Crystal, Symmetry, Case, Method, Remark, Result
SbAlSe3, #160, -, TASK, -, hole effective mass mh* harmonically averaged over directions 0.591 m₀
TaNbMo8, Cmmm, +1% biaxial strain in the (001) plane, PBEsol, -, "energy difference ΔE with respect to the unstrained lattice 3.554 meV atom⁻¹; average in-plane normal stress (+ tensile, − compressive) 3.740 GPa"
Cd2Au4YLa5, #107, -, r2SCAN, without LO-TO splitting, highest optical phonon frequency at Γ 131 cm^-1
OsOBr2, Immm, -, rVV10, without LO-TO splitting, highest optical phonon frequency at Γ 797 cm^-1
Ti6C5, #12, -, MACE-MPA-0 (machine-learned potential), without LO-TO splitting, highest optical phonon frequency at Γ 709 cm^-1
Ni2HfSi2, #139, -, PBEsol, -, V/N 13.2 Å^3/atom
Cu2AgPS4, #31, +0.8% biaxial strain in the (001) plane, PBEsol, without LO-TO splitting, highest optical phonon frequency at Γ 487 cm^-1
LaCsS2, #166, -, PBEsol, -, ΔEf -1.91 eV per atom